Computed values

H₂Se on clean monoclinic ZrO₂(-111), coverage 0.75 per nm², reacted: split into SeH (on Zr) and H (on O), 1 Se-H bond opened
functional: ωB97M-V//r²SCAN+rVV10
remark: not checked against measurements; other products may be lower
reactive adsorption energy from the gas (negative if exothermic): -1.73 eV

a free-standing (110) film of 6 cation layers cut from rutile (P42/mnm) TiO2, 2×1 cell, bare, doped with 2 Al for Ti and 1 O vacancy per 38 Å² cell, dopants in the middle layers
functional: r²SCAN+rVV10
remark: not checked against measurements
solution energy (taking up corundum and giving off rutile TiO2): 0.983 eV per Al
magnitude of the change on doping in the vacuum-level step: 0.34 eV

In₂O₃ in the amorphous state, In atom (bonded to 5 O; 2.92 Å from the defect) at an O vacancy with one H 3.8 Å away (charge -1; as H on metal; the missing O was bonded to 3 In; the metals nearest to the vacant site are In at 1.8 Å, In at 1.9 Å, In at 2.2 Å, In at 3.5 Å and In at 3.5 Å)
functional: r2SCAN
remark: such values missed their lab check, which had only other elements; a learned potential made the glass; it may ionize in a larger cell; metals trap two of the electrons, and in HSE06 such forms are almost never as stable as charge +1
quadrupole coupling C_Q of ¹¹⁵In: -241 MHz
field-gradient asymmetry η: 0.49

the reaction SiFCH3* → SiCH3* + F* on Si/Ti-terminated Ti5Si3(0001)
functional: optB88-vdW//rev-vdW-DF2
remark: not checked against measurements; the program warned about an electronic state
reaction energy (each species adsorbed separately): -0.88 eV